r2SCAN+DMFT at 300 K with a fixed double counting, paramagnetic run on Fe7Ni5 (space group C2/m), double counting: fixed, bands: r2scan, kelvin: 300 finished: paramagnet's gap by DMFT = 0.0 eV, paramagnet's largest lasting local moment along one axis by DMFT = 1.90 μB, largest instantaneous local moment along one axis by DMFT = 2.45 μB
PBEsol+DMFT at 600 K with a fixed double counting, paramagnetic run on Fe5Si3 (space group P63/mcm) finished: paramagnet's gap by DMFT = 0.0 eV, mass enhancement by DMFT = 2.66, electronic heat capacity coefficient γ by DMFT, per formula unit = 110.5 mJ/(mol K²), largest instantaneous local moment along one axis by DMFT = 2.02 μB, paramagnet's largest lasting local moment along one axis by DMFT = 1.13 μB [experiment: band gap 0 eV (metallic, no gap)]
r2SCAN+DMFT at 600 K with a fixed double counting, paramagnetic run on MnCo3Ge2 (space group P-3m1), double counting: fixed, bands: r2scan, kelvin: 600 finished: paramagnet's gap by DMFT = 0.0 eV, paramagnet's largest lasting local moment along one axis by DMFT = 3.30 μB, largest instantaneous local moment along one axis by DMFT = 3.50 μB
r2SCAN+DMFT at 600 K with a fixed double counting, paramagnetic run on BaNiN (space group Pnma), double counting: fixed, bands: r2scan, kelvin: 600 finished: paramagnet's gap by DMFT = 0.0 eV